Calculated properties

## Fr3Cu2Cl8 in C2/m, No. 12
r2SCAN+rVV10 results
formation energy from the elements: -1.43 eV per atom